r2SCAN+rVV10 predicts that the etch step *WF3 + *F → WF4(g) (the W is an adatom, and takes F from the terrace) on W(110) with 8.0 F/nm² on the terrace (1.13 nm² surface cell) has an interatomic W-F distance in the activated complex (bond made by the reaction) of 2.50 Å, a W–F distance at the saddle point, shorter of two bonds broken by the reaction of 2.38 Å, a W-F distance at the transition state, a bond that the reaction breaks, longer of two of 4.04 Å and a lower-bound estimate of the imaginary harmonic frequency at the transition state of 225 cm⁻¹.